formula  symmetry  method  refractive index  birefringence
beta-Nb2NiO6  -  HSE06, on the structure from r2SCAN+U, of the electrons alone, at long wavelengths  2.252  0.140
V7SbO20  P4/n  r2SCAN, of the electrons alone, at long wavelengths  2.422  0.441
TiCuO3  P-1  HSEsol, of the electrons alone, at long wavelengths  2.292  0.281